{"formula": "Ba-doped antipolar orthorhombic Pbca ZrO₂ with 3.12% Ba on the cation sites and 1.56% charge-compensating O vacancies on the O sites", "case": "clamped to the polar phase's (001) plane at -1% biaxial strain, in its own lowest orientation, one quasi-random Zr31BaO63 cell", "xc": "r²SCAN+rVV10", "remark": "not checked against measurements", "energy difference from the polar Pca2_1 film, E − E_film(Pca2_1) [meV per formula unit]": -19.2}
{"formula": "the reaction cyclo[CH(SiCl)CHCHCHCH]* → (Cp)* + SiCl* on Si-terminated MnP-type RhSi(011) (axes b < a < c)", "xc": "optB88-vdW//rev-vdW-DF2", "remark": "the same calculation in rev-vdW-DF2 missed its lab check", "activation energy (Ea) relative to the adsorbed reactant state [eV]": 0.74}
{"formula": "amorphous SiO2 with 4.1 OH per nm²", "case": "band of the Si-O stretch of OH bonded to Si (mixed with the motion of the slab's own bonds; bend of OH bonded to Si; one mode per cell) at the reacting site after the step O-H* + Si2Cl6 → O-Si(SiCl3)Cl2* + HCl (SiCl3 = trichlorosilyl), 1.5 nm² cell", "xc": "r²SCAN+rVV10", "remark": "such values missed their lab check in r2SCAN+rVV10; one small patch, and a learned potential made the glass; the product may have lower forms; less sure, as it couples to atoms that were held", "ν̃_harm [cm⁻¹]": 949, "harmonic frequency of the deuterated isotopologue (D replacing H) [cm⁻¹]": 924}
{"formula": "amorphous SiO_x (x = 1.75) in a supercell of composition Si₄₀O₇₀", "case": "reaction Si-O + NH3 → Si-NH2 + H-O of one molecule with one Si-O bond, at one 1.63 Å bond picked as typical, with the attacked Si bonded to 3 O and 1 Si, and the leaving O to 2 Si at an angle of 147° to the bond, in the product", "xc": "r²SCAN+rVV10", "remark": "the glass is a bond-switching model; other bonds change too; the attacked bond doesn't fully break", "net atomic charge on the attacked Si (Bader) [e]": 2.49, "Bader charge on the leaving O atom [e]": -1.47, "AIM charge on the nitrogen atom from the reactant molecule [e]": -1.64, "atoms-in-molecules (AIM) net charge of the transferred hydrogen [e]": 0.65}
{"formula": "Si(100)(2×1) saturated with one OH/H pair per dimer (all OH on one side of the row)", "case": "MoO2Cl2 adsorbed on a full inhibitor layer of (dimethylamino)trimethylsilane (bound by SiMe3(NMe2) + H* → SiC3H9* + C2H7N; 3.4 per nm²), 1.18 nm² cell, gas at 10 Pa", "xc": "transition-state theory on rev-vdW-DF2//r²SCAN+rVV10", "remark": "not checked against measurements; with estimated vibrations", "log10 θeq of the intact molecule at 400 °C, neglecting reactions": -11.2}
{"formula": "CoSi", "sg": "P213", "case": "free-standing 1.1 nm thick (100) film, 20 atomic layers, both faces Co/Si-terminated and cut 0.87 Å above the next Co/Si layer, with 5.2 H atoms/nm² adsorbed in an ordered layer on the top face, 300 K, current along the more conductive in-plane <100> axis", "xc": "PBEsol on rescaled r²SCAN geometries", "remark": "not checked against measurements; functionals differ widely on its moments", "ballistic conductance per unit width [G₀/nm]": 4.42, "ballistic conductance normalised to cross-sectional area [×10¹⁵ S/m²]": 0.312, "(G_bal/A)/(G_bal/A)_bulk": 4.13, "(σ/τ)/(σ/τ)_bulk at equal constant τ": 3.10, "ratio of majority-spin to total ballistic conductance [%]": 47, "G_bal/G_bal,clean along the same crystal direction": 0.880}
{"formula": "OH-terminated m-HfO₂(1̄11) (terminal OH: 2.3 nm⁻², bridging OH: 2.3 nm⁻²)", "case": "Al atom (bonded to 3 C, and to 2 O of the surface) of intact adsorbed AlMe3, coverage 0.76 per nm²", "xc": "PBEsol ΔSCF on r²SCAN+rVV10 geometries", "remark": "not checked against measurements", "core-level shift (CLS) of Al 2p3/2 relative to aluminum coordinated to 3 C in the free AlMe3 molecule [eV]": -1.23}
{"formula": "rocksalt MgO", "case": "interstitial Ge diffusion, path: the lowest for long-range travel, charge +2", "xc": "hybrid DFT (HSE06)", "remark": "not checked against measurements", "migration barrier Em [eV]": 1.78, "migration volume ΔVm = ∂Em/∂P [Å³]": 3.6, "dE_m/dε for in-plane biaxial strain, (001) plane (ε > 0 in tension, min. over orientations) [meV/%]": -247, "biaxial strain sensitivity of the activation energy for migration, (001) plane, tension positive, signed maximum over orientations [meV/%]": 47, "min. dE_m/dε over orientations (uniaxial stress ∥ [110], tensile ε > 0) [meV/%]": -157, "maximum strain derivative of the migration barrier over orientations, uniaxial stress along [110] (tensile strain positive) [meV/%]": 22}
{"formula": "gas-phase reaction CoCp2 + H2 → CoCpH + CpH", "xc": "transition-state theory on ωB97M(2)//PBE0-D3(BJ)", "remark": "not checked against measurements; the saddle lies below the separated products; far from the other functionals; a ground state's spin is unsure; the products need a change of spin; oxidative addition wasn't searched", "log10(k_obs/s⁻¹) under pseudo-first-order conditions, 100 Pa co-reactant, 200 °C": -20.6, "log10(k_obs/s⁻¹) under pseudo-first-order conditions, 100 Pa co-reactant, 300 °C": -15.2, "log10(k_obs/s⁻¹) under pseudo-first-order conditions, 100 Pa co-reactant, 400 °C": -11.3}
{"formula": "gaseous tfac", "case": "name: the neutral radical of the trifluoroacetylacetonato ligand", "xc": "r²SCAN-D4//ωB97X-D3(BJ)", "remark": "this method's mean absolute error is over its lab check's limit", "adiabatic electron affinity (EA_a) [eV]": 3.43}
{"formula": "Ge(100)-(2×1), with one H on each dimer atom", "case": "reaction PCl3 → PCl2* + Cl*, 1.28 nm² cell, gas at 10 Pa", "xc": "transition-state theory on r²SCAN+rVV10", "remark": "this method missed its lab check on sticking probabilities; a lower path may exist; a structure isn't fully relaxed; other bonds change too; the saddle may be that of another motion; with estimated vibrations", "lg(A/s⁻¹) for the forward reaction of the adsorbed reactant, T = 250 °C": 12.8, "log10 of the surface reaction rate constant relative to the adsorbed state, k in s⁻¹, T = 250 °C": -7.3}
{"formula": "orthorhombic GeAsSe", "sg": "Pnna, orthorhombic", "case": "Ru at an interstitial site (Ruᵢ)", "xc": "r²SCAN+rVV10 with HSE06 band edges", "remark": "a lower state may be missing; a charge may not be stable; a further charge may be stable", "q_min (lowest stable charge state) [e]": -3}
{"formula": "orthorhombic Sb₂Se₃", "sg": "Pnma, orthorhombic", "case": "P on the Sb site (P_Sb), on the 4c site with 6 Se neighbours at a mean 2.95 Å", "xc": "DD-RSH-CAM", "remark": "a charge may not be stable; a further charge may be stable", "highest stable charge q [e]": 2, "q_min (lowest stable charge state) [e]": -2}
{"formula": "HF on (1×1)-H/Co(0001), H at fcc sites", "case": "coverage 1.19 per nm², intact", "xc": "r²SCAN+rVV10", "remark": "not checked against measurements", "adsorption energy (negative if bound) [eV]": -0.15}
{"formula": "Mo/GaSe monolayer with one upper-face Se monovacancy (one Mo atom, no substrate)", "case": "where it lands from above", "xc": "r²SCAN+rVV10", "remark": "this method missed its lab check", "z − z_mid, with z_mid the mid-plane of the sheet [Å]": 2.78}
{"formula": "single W atom on free-standing ML 1H-WSe₂ with a pair of nearest-neighbour vacant Se columns", "xc": "rev-vdW-DF2 on r²SCAN+rVV10 geometries", "remark": "the same calculation in r2SCAN+rVV10 missed its lab check", "adsorption energy at the most stable site, relative to the isolated atom (positive = bound) [eV]": 6.66, "saddle-point energy for passing through, measured from the free-atom limit [eV]": -5.55, "most favourable site energy, adatom on the perfect sheet taken as zero [eV]": -5.34, "saddle-point energy for permeation through the sheet, relative to an adatom on the pristine sheet [eV]": -4.23}
{"formula": "CH₂/anatase-TiO₂(101), clean surface", "case": "coverage 0.86 per nm², intact", "xc": "ωB97M-V//r²SCAN+rVV10", "remark": "not checked against measurements", "adsorption energy (negative if bound) [eV]": -3.17}
{"formula": "reaction Ti(NH3)Cp2* → TiCp2* + NH3* on N/Ti-terminated TiN(100)", "xc": "r²SCAN+rVV10//rev-vdW-DF2", "remark": "the same calculation in rev-vdW-DF2 missed its lab check; the barrier may be far too high, as the path may not begin at the reactant's lowest pose", "activation energy (Ea) relative to the adsorbed reactant state [eV]": 0.73}
{"formula": "tetragonal P42/nmc HfO₂ containing 6.25 Y atoms per 100 cation sites and 1.56 compensating vacancies per 100 O sites (dopants successively filling adjacent cation sheets normal to the polar phase's [010] direction)", "case": "stress-free, Hf30Y2O63 cell", "xc": "DFT (r2SCAN)", "remark": "the tetragonal cell is distorted, and is tetragonal only on average", "shortest edge length of the pseudo-cubic unit cell [Å]": 5.089, "intermediate axis length of the pseudocubic unit cell [Å]": 5.094, "pseudocubic long-axis length [Å]": 5.182}
{"formula": "the reaction C2H5* + O* → C2H4* + OH* on Ir(211)", "xc": "RPBE//rev-vdW-DF2", "activation energy relative to the separately adsorbed reactants [eV]": 1.47}
{"formula": "a free-standing (110) film of 8 cation layers cut from monoclinic (P21/c) ZrO2", "case": "1×2 cell, bare", "xc": "LDA on r²SCAN+rVV10 geometries", "remark": "not checked against measurements", "surface energy γ (mean of both faces) [J m-2]": 1.56, "energy above the bulk monoclinic (P21/c) polymorph [meV per cation]": 469.4, "absolute electrostatic potential energy difference between the vacuum regions on either side of the slab [eV]": 0.00}
{"formula": "(Mg, Hf)-codoped w-GaN with Mg on 8.33% and Hf on 8.33% of cation sites", "case": "stress-free, one quasi-random Ga40Mg4Hf4N48 cell, lowest unconstrained path found for polarization reversal in 48 formula units", "xc": "DFT (r2SCAN)", "remark": "not checked against measurements", "energy barrier to polarisation reversal, ΔEb [meV per formula unit]": 97.0}
{"formula": "[Fe(NH₂OH)(OH)(H₂O)₄]⁺ cation in water", "case": "octahedral, quintet, ligand bound by 1 amine N, protonated at O on N; ligand, in any protonation state: hydroxylamine", "xc": "B3LYP-D4/C-PCM with no outer waters", "Fe–N(amine) bond length [Å]": 2.255, "Fe–OOH distance [Å]": 1.986, "length of the shortest Fe–OH₂ bond [Å]": 2.201, "longest Fe–water bond distance [Å]": 2.217}
{"formula": "monoclinic InGaZnO₄", "sg": "P2/m, monoclinic", "case": "In vacancy (V_In), with its cations ordered, in its lowest form at each charge", "xc": "DD-r²SCAN", "remark": "the supercell may bias an open shell's anisotropy; not checked against measurements", "minimum eigenvalue of the elastic dipole tensor P(q = -2), electron chemical potential at the VBM (positive for a defect that expands the host) [eV]": -0.6, "intermediate principal value of the elastic dipole tensor (positive = expansive) for charge state -2, Fermi level at the VBM [eV]": 3.4, "largest principal elastic dipole component, q = -2, Fermi level referenced to and set at the VBM (positive sign for lattice dilation) [eV]": 4.0}
{"formula": "OH adsorbed on hydroxylated α-Al2O3(0001), with 15.3 bridging OH per nm²", "case": "coverage 0.73 per nm², intact", "xc": "r²SCAN+rVV10", "remark": "at best metastable, as a reacted form is lower in r2SCAN+rVV10", "shortest hydrogen bond (O-H···O), adsorbate H to acceptor [Å]": 1.65, "maximum change in O–H bond length upon adsorption [Å]": 0.035}
{"formula": "hydrogenated amorphous SiCN with 39 atomic percent hydrogen (simulated as Si₃₆N₂₂C₂₈H₅₄)", "case": "reaction Si-CH3 + HBr → Si-Br + CH4 of one molecule with one Si-CH3 bond, at one 1.86 Å bond picked as typical, with the attacked Si bonded to 2 N and 2 C, and the leaving C to 3 H and 1 Si at angles of 110°, 111° and 112° to the bond", "xc": "r²SCAN+rVV10", "remark": "the glass is a bond-switching model", "ΔZPE of the pre-reaction complex (vs. free molecule + bare glass) [eV]": 0.05, "zero-point correction to ETS, with the free gas and the empty glass as reference [eV]": 0.09, "change in zero-point energy on reaction, from the free gas and the empty glass to the reacted glass and the free by-product [eV]": 0.09}
{"formula": "O at the Σ5 (310)[001] symmetric tilt grain boundary in bcc Mo", "case": "1.27 solute atoms per nm²", "xc": "DFT (PBEsol)", "remark": "the same calculation in r2SCAN missed its lab check", "min. E_seg, E(most stable segregation site) − E(most stable site in bulk Mo) [eV]": -2.15}
{"formula": "Si₂₇C₁₈O₄₅H₅₄ model of porous organosilicate glass (SiCOH) with two methyls for every three silicon atoms", "case": "reaction Si-O + HF → Si-F + H-O of one molecule with one Si-O bond, at one 1.62 Å bond picked as typical, with the attacked Si bonded to 3 O and 1 C, and the leaving O to 2 Si at an angle of 141° to the bond", "xc": "transition-state theory on r²SCAN+rVV10", "remark": "not checked against measurements; the glass is a bond-switching model; no tunnelling or back reaction", "base-10 logarithm of the ZPE-inclusive rate prefactor in s⁻¹ at 900 °C": 11.9}
{"formula": "Au atom occupying an Ru site in amorphous Ru₅₀Ta₅₀", "case": "mean over sites", "xc": "RPBE on r²SCAN geometries", "remark": "not checked against measurements; a learned potential made the glass; only 1 site gave a value; sites were chosen for an easy hop of the host's atom", "energy gained on bringing a Ru vacancy from far away to a neighbouring site [eV]": 0.24, "energy barrier for hopping into an adjacent Ru vacancy [eV]": 0.73}
{"formula": "amorphous In-Ga-Zn-O (In:Ga:Zn = 10:1:1)", "case": "O atom (bonded to 4 In at 2.17 to 2.59 Å), defect-free, quenched sample 2", "xc": "r²SCAN with semicore states", "remark": "such values missed their lab check; a learned potential made the glass", "¹⁷O QCC (C_Q) [MHz]": 2.76}
{"formula": "gas-phase reaction [MoOF4]2 → 2 MoOF4", "xc": "a collision-limit estimate on ωB97M(2)//PBE0-D3(BJ)", "remark": "not checked against measurements", "log10 of an upper bound on the high-pressure rate constant in s⁻¹ at 200 °C": 11.0, "log10 of an upper bound on the high-pressure rate constant in s⁻¹ at 300 °C": 12.3}
{"formula": "beta-Si3N4", "sg": "P63/m", "case": "Nb on Si's site, charge +1, no free-carrier scattering, averaged over directions", "xc": "PBEsol (partly with r²SCAN force constants) + T-matrix and Boltzmann transport", "remark": "the same calculation in r2SCAN missed its lab check on dopants that give free carriers; the defect's scattering is probably a little low; may not be converged in the phonon mesh; this method makes the pure crystal's conductivity far too high; a defect's relative effect may be much too large", "defect concentration nd that lowers κL by 10% at 300 K [cm^-3]": 3.5e+18, "defect concentration nd that lowers κL by 50% at 300 K [cm^-3]": 5.4e+19}